At the DFT-HSE06 level, Sc on Zr's site next to a vacancy of O in monoclinic ZrO2 (space group P21/c) (charge +2, spin 1/2, on the O site with 3 Zr at a mean 2.09 Å, about C1 symmetry, nucleus: Zr with 7 O at 2.05 to 2.36 Å, 2.36 Å from the atom with the most spin) (remark: the isotropic part is numerically unsure by about 3 MHz; the isotropic part lacks core polarization) shows a ⁹¹Zr hyperfine interaction tensor eigenvalue closest to zero of 6.70 MHz, a zirconium-91 principal hyperfine coupling (intermediate in magnitude) of 8.47 MHz and a zirconium-91 principal hyperfine coupling (largest in magnitude) of 8.83 MHz.
According to DFT-HSE06, Ga on Hf's site next to Y on Zr's site in HfZrO4 (space group Pc) (polar orthorhombic phase, Hf and Zr in alternate (001) planes, charge -1, spin 1/2, about C1 symmetry, nucleus: Zr with 7 O at 2.00 to 2.30 Å, 3.15 Å from the atom with the most spin) (remark: this charge is never the stable one; the isotropic part is numerically unsure by about 3 MHz; the isotropic part lacks core polarization) has a ⁹¹Zr hyperfine interaction tensor eigenvalue closest to zero of 2.04 MHz, a zirconium-91 principal hyperfine coupling (intermediate in magnitude) of 2.33 MHz and a zirconium-91 principal hyperfine coupling (largest in magnitude) of 2.34 MHz.
At the DFT-HSE06 level, S on O's site next to Zr on Si's site in α-quartz SiO2 (space group P3221) (charge +1, spin 1/2, about C1 symmetry, nucleus: Zr with 5 O at 1.90 to 2.57 Å and 1 S at 2.75 Å, part of the defect, 2.75 Å from the atom with the most spin) (remark: the isotropic part is numerically unsure by about 3 MHz; the isotropic part lacks core polarization) shows a ⁹¹Zr hyperfine interaction tensor eigenvalue closest to zero of 10.8 MHz, a zirconium-91 principal hyperfine coupling (intermediate in magnitude) of 11.0 MHz and a zirconium-91 principal hyperfine coupling (largest in magnitude) of 11.9 MHz.
At the DFT-HSE06 level, a defect pair of zirconium incorporated on the aluminum sublattice and zinc incorporated on the aluminum sublattice (ZrAl–ZnAl) in w-AlN (charge +1, spin 1/2, about Cs symmetry, nucleus: Zr with 5 N at 2.03 to 2.93 Å, part of the defect, 4.98 Å from the atom with the most spin) (remark: the isotropic part is numerically unsure by about 3 MHz; the isotropic part lacks core polarization) shows a ⁹¹Zr hyperfine interaction tensor eigenvalue closest to zero of -8.40 MHz, a zirconium-91 principal hyperfine coupling (intermediate in magnitude) of -8.50 MHz and a zirconium-91 principal hyperfine coupling (largest in magnitude) of -12.1 MHz.